DFT results

Li2BiNbO6 (R-3) by PBE (remark: doubtful: it includes the strain energy of another functional's geometry) → formation energy per atom -1.9 eV per atom
Cd4ZnSeS4 (Cm) by PBEsol → formation energy per atom -0.6 eV per atom
ReSTe (R3m), sheet, N = 2 layers by PBE+D3(BJ) → density of electronic states g(E) within roughly 0.2 eV on either side of the Fermi level 0.801 states/eV per atom
Cd12Se9Te2S (Cm) by SCAN → mean atomic volume 29 A^3/atom